Simulation summary

Crystal; Space group; System; Method; Remark; Result
Ge2N2O; Cmc21; +2.4% uniaxial strain along [001]; PBE+D3; doubtful; hole mass (harmonic mean over directions) 1.527 m_e
ZnSn3O4; #107; -; PBE+D3(BJ); -; hole mass (harmonic mean over directions) 1.183 m_e
Al6PAs5; #6; (001) plane strained biaxially by -4.5%; LDA; -; hole mass (harmonic mean over directions) 0.263 m_e
Ga3AlIn2N6; #157; -; PBEsol; -; "hole mass (harmonic mean over directions) 0.381 m_e; shear modulus (Hill average) 85.35 GPa; Young's modulus (Hill average) 219.2 GPa; elastic constant C11 290.2 GPa; elastic constant C12 117.5 GPa"
Sn2SSe; #31; -; rev-vdW-DF2; -; hole mass (harmonic mean over directions) 0.252 m_e
GeSi2N4; #9; (001) plane strained biaxially by -2.25%, remaining dimensions unchanged; LDA; doubtful; hole mass (harmonic mean over directions) 1.282 m_e
Li4TiCO6; #5; -; r2SCAN; -; hole mass (harmonic mean over directions) 2.032 m_e
delafossite-type CuTaN2; -; (10-10) plane strained biaxially by -0.8%; PBE; -; "hole mass (harmonic mean over directions) 0.332 m_e; energy relative to the unstrained cell 2.807 meV/atom; mean in-plane stress, positive in tension -3.919 GPa"
Mg2CdZn2O5; #160; -; PBE; -; hole mass (harmonic mean over directions) 0.929 m_e
LaScAl2O6; #121; -; PBEsol; -; hole mass (harmonic mean over directions) 1.014 m_e
TiSn4S10; #164; -; GLLB-SC; -; hole mass (harmonic mean over directions) 1.532 m_e
phenacite-type Ge3N4; -; -1% strain applied along the [0001] axis; PBE; doubtful; hole mass (harmonic mean over directions) 3.810 m_e